Simulation summary

compound  system  method  remark  result
F-terminated Si(100)-(2×1), one F per dimer atom  etch step (*Si)SiF3 + Br(g) → *Si• + SiBrF3(g) (Br• breaking the last Si-Si back bond; once the site has reacted with 2 F2), 1.18 nm² slab cell  r²SCAN+rVV10  this method missed its lab check on barriers; a barrierless path may exist; semilocal DFT tends to lower or remove radicals' barriers  activation barrier (from the adsorbed state) 0.31 eV
α-cristobalite SiO2(101) with 4.9 single silanols per nm²  reaction O-AlEt2* + H → O-AlEt* + C2H6 (ligand's removal by a hydrogen atom; following O-H* + AlEt3 → O-AlEt2* + C2H6; the grafted Al is bonded to one O and one OH of the surface), 1.63 nm² cell  rev-vdW-DF2//r²SCAN+rVV10  not checked against measurements  activation barrier (from the adsorbed state) 0.67 eV; transition-state energy (relative to the separated reactants) 0.61 eV; reverse barrier (from the adsorbed products) 2.03 eV; overall barrier (largest rise from any state to a later one, desorption included) 0.67 eV
organosilicate glass (SiCOH) with 25% of the bridging O atoms replaced by CH2 (Si32C16O48H32 supercell)  reaction Si-C + CH3OH → Si-OCH3 + H-C of one molecule with one Si-C bond, for the bond with the lowest-lying transition state identified  PBE0-D3(BJ) on r²SCAN+rVV10 geometries  barely checked against measurements; the glass is a bond-switching model; probably about 0.2 eV too low, to judge by coupled cluster on molecules  activation barrier (from the molecule's lowest state beside the bond) 1.81 eV
beta-ZrF4 (-111)  ligand transfer F* + BBr3 → Br* + BFBr2, which hands Br to a top Zr atom (originally bonded to 6 F), 1.80 nm² slab cell  r²SCAN+rVV10  this method missed its lab check on barriers  activation barrier (from the adsorbed state) 0.45 eV; transition-state energy (relative to the separated reactants) -0.11 eV; reverse barrier (from the adsorbed products) 0.82 eV; overall barrier (largest rise from any state to a later one, desorption included) 0.50 eV
otherwise clean GaSb(110)  reaction PH2* → PH* + H* (decomposition of an adsorbed fragment; the group's H moves to a surface Sb atom that is three or more bonds from its site, and its P atom bonds to a surface Ga atom that is two bonds from its site) at two bonded surface atoms (Ga-PH2 and Sb-H), 1.58 nm² cell  rev-vdW-DF2//r²SCAN+rVV10  r2SCAN+rVV10 missed its lab check on barriers; the surface rearranged as it relaxed  activation barrier 1.56 eV; reverse barrier 0.17 eV
otherwise H-terminated diamond (110) surface  reaction H(g) + F* → HF(g) (abstraction by a radical) at a surface C atom, adjacent C-H group, surface supercell of 1.07 nm²  rev-vdW-DF2//r²SCAN+rVV10  r2SCAN+rVV10 missed its lab check on barriers  activation barrier (from the adsorbed state) 0.50 eV; transition-state energy (relative to the separated reactants) 0.42 eV; reverse barrier (from the adsorbed products) 1.70 eV; overall barrier (largest rise from any state to a later one, desorption included) 0.50 eV
hydroxylated monoclinic HfO2(-111) with 2.3 terminal and 2.3 bridging OH/nm²  reaction Co(CO)3(NO) → Co(CO)2(NO)* + CO (neutral ligand's displacement), in-plane supercell area 1.31 nm²  rev-vdW-DF2//r²SCAN+rVV10  not checked against measurements; a higher saddle may lie on the way; a more strongly bound state lies off this path  activation barrier (from the adsorbed state) 1.00 eV; overall barrier (largest rise from any state to a later one, desorption included) 1.07 eV
F-terminated α-Al2O3(0001) (10.2 F/nm²)  ligand transfer F* + Al(CH3)3 → CH3* + AlF(CH3)2, which hands CH3 to a top Al atom (originally bonded to 2 O and 2 F; already with 2 CH3 in place of as many F), 1.37 nm² slab cell  HSE06-D3(BJ)//r²SCAN+rVV10  r2SCAN+rVV10 missed its lab check on barriers; a lower path may exist; the barrier may be largely the molecule's release from another site; the starting surface has a lower form  activation barrier (from the adsorbed state) 1.98 eV; transition-state energy (relative to the separated reactants) 0.82 eV; reverse barrier (from the adsorbed products) 0.23 eV